Simulation summary

Compound	Space group	System	Functional	Remark	Result
MgTe	P42/mnm	at 1.5 GPa	r2SCAN	-	average electronic part of the relative permittivity 4.794; orientationally averaged refractive index in the long-wavelength limit 2.190; optical anisotropy Δn (n_e − n_o) 0.000
strontium peroxide	Immm	-	r²SCAN+D3(BJ)-ATM	-	average electronic part of the relative permittivity 2.975; orientationally averaged refractive index in the long-wavelength limit 1.725
Rb2TeS2F4	C2/m	-	r²SCAN+D4	-	average electronic part of the relative permittivity 2.754; orientationally averaged refractive index in the long-wavelength limit 1.660
Cs₂SeF₂Cl₄	I4/mmm	[110] axis strained by +2.25%, remaining dimensions unchanged	SG4	-	average electronic part of the relative permittivity 2.896; orientationally averaged refractive index in the long-wavelength limit 1.702
Cs3Ga3Sb2AsH3	R3	-	PBEsol	doubtful	average electronic part of the relative permittivity 9.525; orientationally averaged refractive index in the long-wavelength limit 3.086
magnesium polonide	F4̄3m	-	SOGGA11	-	average electronic part of the relative permittivity 5.832; orientationally averaged refractive index in the long-wavelength limit 2.415; optical anisotropy Δn (n_e − n_o) 0.000
Cd4MgS4Se	R3m	+2.4% biaxial strain in the (11-20) plane	PBEsol	doubtful	average electronic part of the relative permittivity 6.251; orientationally averaged refractive index in the long-wavelength limit 2.500
NaLiAg₂HfS₄	P4̄2m	-	PBEsol	-	average electronic part of the relative permittivity 4.542; orientationally averaged refractive index in the long-wavelength limit 2.131; optical anisotropy Δn (n_e − n_o) -0.220
Lu₃ScN₂O₃	Cm	-	PBEsol	-	average electronic part of the relative permittivity 5.666; orientationally averaged refractive index in the long-wavelength limit 2.380
Sc₃YO₆	R3̄	-	HLE16	-	average electronic part of the relative permittivity 4.241; orientationally averaged refractive index in the long-wavelength limit 2.059; optical anisotropy Δn (n_e − n_o) 0.030
LiAuO₂	Cmcm	-	AK13	-	average electronic part of the relative permittivity 4.440; orientationally averaged refractive index in the long-wavelength limit 2.107
BeZn3S2TeSe	Amm2	-	PBEsol	-	average electronic part of the relative permittivity 6.935; orientationally averaged refractive index in the long-wavelength limit 2.634
NaAgZnSiTe₄	I4̄	-	r²SCAN+D4	-	average electronic part of the relative permittivity 7.196; orientationally averaged refractive index in the long-wavelength limit 2.683
YTeF	Cmcm	-	SG4	-	average electronic part of the relative permittivity 6.734; orientationally averaged refractive index in the long-wavelength limit 2.595
rubidium tellurate	I4/mmm	-	LDA	-	average electronic part of the relative permittivity 3.728; orientationally averaged refractive index in the long-wavelength limit 1.931; optical anisotropy Δn (n_e − n_o) -0.178
Ba₂Ag₅LaSe₅S	Cm	+0.5% equibiaxial strain in (010)	PBEsol	doubtful	average electronic part of the relative permittivity 8.484; orientationally averaged refractive index in the long-wavelength limit 2.913